DFT results

With r2SCAN+rVV10, we obtain for the etch step (*O)2TiF2 + HF(g) → (*O)TiF3 + *OH (HF breaking the Ti-O back bond; once the site has reacted with 1 HF; Ti in place of the reacting Si atom; the site also has a dative bond to *OH) on α-cristobalite SiO2(101) with 4.9 single silanols per nm² (1.63 nm² cell) (remark: this method missed its lab check on barriers) an activation energy E$_{a}$ with respect to the adsorbed reactant state of 0.51 eV, an E(TS) − E(separated reactants) of -0.21 eV and an activation energy E$_{a}$ of the reverse reaction from an intermediate of 0.33 eV.